Simulation summary

According to r2SCAN+rVV10, Rb3ScTh2Te6 (space group C2/m) has a states at Fermi level with spin-orbit coupling of 0.57 per eV per atom. According to hybrid DFT (HSE06), BiHfTe (space group R-3m, rhombohedral) has a computed band gap of 0.0 eV. According to DFT (r2SCAN), InPd2Sr2 (space group Fdd2, orthorhombic) has an interband ε2 (0.5 eV) of 70, an interband ε2 (0.75 eV) of 61, an interband ε2 (1 eV) of 40, an interband ε2 (1.25 eV) of 28, an interband ε2 (1.5 eV) of 20 and an interband ε2 (2 eV) of 11. At the DFT (r2SCAN) level, B2C2Gd (space group P4/mbm, tetragonal) shows a permittivity at 633 nm (ε1) of 0.07 and a permittivity at 633 nm (ε2) of 5.9. At the r2SCAN+rVV10 level, Ni2Se2TeV (space group P21/m, monoclinic) shows a shear modulus of 19.6 GPa, a Young's modulus of 48.7 GPa, a Poisson ratio of 0.25, a density of 6.23 g/cm³, a hydrostatic bulk modulus of 25.7 GPa and a universal anisotropy index of 5.2. At the DFT (r2SCAN) level, TiRhGa5 (space group P4/mmm) shows an energy of formation of -0.5 eV/atom. According to r2SCAN+rVV10, La5P4Te (space group Immm, orthorhombic) has a resistivity times mean free path along worst axis of 56.4 ×10⁻¹⁶ Ω m². At the r2SCAN+rVV10 level, AsSSb2Sr6 (space group P21/c, monoclinic) shows a nearest neighbours (Sr–S) of 2.94 Å, a nearest neighbours (Sr–As) of 2.98 Å and a nearest neighbours (Sr–Sb) of 3.31 Å.